Computed values

[MACE-MPA-0 (machine-learned potential)] VAl2W3 in P4/mmm: formation energy = 0.09 eV per atom